MgP5PtSc3 (space group P3m1) by r²SCAN+rVV10 -> formation energy -1.24 eV/atom
Cu4O9Sr3Tc2 (space group Cmme) by r²SCAN+U -> formation energy -1.78 eV/atom
BaNi9 (space group P-3) by r2SCAN -> formation energy 0.03 eV/atom
BiNi2O6Ti (space group Pnma) by r²SCAN+U+rVV10 -> formation energy -1.79 eV/atom
CrS2TaTi (space group I4mm) by r2SCAN -> formation energy -0.88 eV/atom
Au2O3Sn2 (space group Pm) by r²SCAN+rVV10 -> formation energy -1.23 eV/atom
magnesium metaborate (space group I-4) by r2SCAN -> formation energy -2.71 eV/atom
Cu2FPS4Sn (space group P2_1) by r²SCAN+rVV10 -> formation energy -0.70 eV/atom
Al4Mo6O15 (space group R-3c) by r²SCAN+U -> formation energy -2.48 eV/atom
CuSnV2 (space group P4mm) by r2SCAN -> formation energy 0.02 eV/atom
olivine FeMgO4Si by r²SCAN+U -> formation energy -2.68 eV/atom
Mo2O7W (space group P-1) by r²SCAN+rVV10 -> formation energy -2.21 eV/atom